Within PBEsol, the magnesium interstitial in bixbyite In₂O₃ (Ia3̄) (charge +2) is found to have a Mg–In distance (2nd to 4th nearest In atoms) of 2.67 Å and a radial force constant kr between Mg and each of the 2nd to 4th closest neighbouring In atoms of 5.4 eV/Å².